Calculated properties

clean C54-TiSi₂(001), F atom (bonded to C, and to Ti of the surface; one of 2 alike) of intact adsorbed CF2, adsorption density 0.64 nm⁻²
functional: PBEsol ΔSCF on r2SCAN+rVV10 geometries
remark: not checked against measurements; the thin slab distorts; the surface is metastable, as it has a lower form; at best metastable, as a reacted form is lower
core-level F 1s binding-energy shift (relative to F bonded to C in gaseous CF2, after adding the adsorbate-free surface's work function): -5.56 eV

the reaction CNH* → CN* + H* on Al-terminated D023-ZrAl3(110)
functional: harmonic transition-state theory on r2SCAN+rVV10//rev-vdW-DF2
remark: the same calculation in rev-vdW-DF2 missed its lab check on barriers
log10 of the forward rate constant in s⁻¹ (200 °C): 4.1
log10 of the forward rate constant in s⁻¹ (300 °C): 5.8
log10 of the forward rate constant in s⁻¹ (400 °C): 7.0
log10 of the backward rate constant in s⁻¹ (300 °C, per site at unit coverages): 0.0

α-cristobalite SiO₂(101) with a single-silanol density of 4.9 nm⁻², band of the Si-O stretch of OH bonded to Si (mixed with the bend of OH bonded to Si; motion of the slab's own bonds; 6 modes per cell) at the reacting site before the step O-SiMe3* + Si2Cl6 → O-Si(SiCl3)Cl2* + SiMe3Cl (earlier: SiMe3(NMe2) binds at O-H and loses NMe2 as HNMe2; SiCl3 = trichlorosilyl), in-plane cell area of 1.6 nm²
functional: r2SCAN+rVV10
mean length of the stretching bonds: 1.630 Å
Cartesian force constant between the bond's two atoms (along the bond): 26.2 eV/Å²
share of the named motion in the band: 56 %

amorphous indium-zinc oxide (5:1 In:Zn), O atom (bonded to 3 In; 3.61 Å from the defect) at interstitial H (charge +1; as a hydroxyl; nearest metals Zn at 2.3 Å, Zn at 2.3 Å, In at 2.5 Å, In at 2.6 Å and In at 2.7 Å)
functional: DFT-r2SCAN
remark: such values missed their lab check; a learned potential made the glass
quadrupole coupling C_Q of ¹⁷O: 4.84 MHz
field-gradient asymmetry η: 0.61

MoN in Pnma, F trapped at a vacancy of Mo, F next to 2 Mo and 3 N, host N displaced off the lattice sites, including the vacancy's formation, F taken from HF with release of H2, removed Mo referred to the pure element
functional: RPBE on rescaled r2SCAN geometries
remark: not checked against measurements; the defect's cell may have distorted, which slightly raises its energy
solution energy (without zero-point energy): 3.36 eV
solution energy (with zero-point energy from r2SCAN): 3.32 eV

p(2×2) asymmetric-dimer phase of clean Si₀.₅Ge₀.₅(100), O atom (bonded to 2 Si of the surface) of reacted O2 (split into O (on Si) and O (on Ge and Si)), adsorption density 0.82 nm⁻²
functional: PBEsol ΔSCF on r2SCAN+rVV10 geometries
remark: not checked against measurements; one random arrangement of the alloy; other products may be lower
core-level O 1s binding-energy shift (relative to O bonded to 2 H in gaseous H2O): -4.08 eV

gas-phase reaction Nb(OH)Cl₄ + H₂O → Nb(OH)₂Cl₃ + HCl
functional: ωB97X-D3(BJ)
Nb-O distance (new bond in the first product): 1.87 Å
Nb-O Mayer bond order (new bond in the first product): 1.14
Hirshfeld charge on the Nb in the first product: 0.85 e
H-Cl distance (new bond in the second product): 1.28 Å
H-Cl Mayer bond order (new bond in the second product): 0.99

diamond cubic Si in Fd3̄m, cubic, C_Si-Clᵢ, M_tot = 1 μ_B at q = 0, M_tot = 0 μ_B at q = -1, metastable state at q = 0
functional: DFT-r2SCAN
remark: it has rearranged away from the named sites; from an extrapolated curve; such barriers missed their lab check, and real ones can be far lower
classical capture barrier from the configuration-coordinate curves (hole capture at charge -1): 1.10 eV